Calculated properties

La2Zn4Ga3Sn in C222, #21, zirconium incorporated on the lanthanum sublattice, substitution level 1/6 / SOGGA (remark: doubtful: it includes the strain energy of another functional's geometry) / substitutional energy 2.01 eV